amorphous InGaZnO4, tellurium at the gallium position, mean over sites | HSE (remark: this method missed its lab check; a learned potential made the glass; often inside a band) | vertical level above valence band (charge +2 to +3) 0.05 eV | vertical level below conduction band (charge +2 to +3) 2.64 eV | vertical level above valence band (charge +1 to +2) -0.11 eV | vertical level below conduction band (charge +1 to +2) 2.80 eV
amorphous Si2N2O, carbon interstitial, mean over sites | HSE (remark: this method missed its lab check in oxides; a learned potential made the glass; often inside a band) | vertical level above valence band (charge -1 to -2) 4.99 eV | vertical level below conduction band (charge -1 to -2) -0.31 eV
amorphous HfSiO4, indium at the silicon position, mean over sites | HSE (remark: this method missed its lab check; a learned potential made the glass; only 2 of 6 sites gave a value) | vertical level above valence band (charge -1 to 0) 0.26 eV | vertical level below conduction band (charge -1 to 0) 5.71 eV | vertical level above valence band (charge -1 to -2) 5.73 eV | vertical level below conduction band (charge -1 to -2) 0.25 eV
amorphous Ta2O5, ytterbium at the tantalum position, mean over sites | HSE (remark: this method missed its lab check; a learned potential made the glass) | vertical level above valence band (charge -1 to -2) 3.20 eV | vertical level below conduction band (charge -1 to -2) 1.69 eV | vertical level above valence band (charge -3 to -2) 4.14 eV | vertical level below conduction band (charge -3 to -2) 0.74 eV